Within r2SCAN+rVV10, Ga7As3O18 (space group P21/c) is found to have a formation energy per atom of -1.84 eV/atom.
V13O31 (space group P-6) was studied in r2SCAN+D4, where its atomic volume equals 14.0 Å³/atom.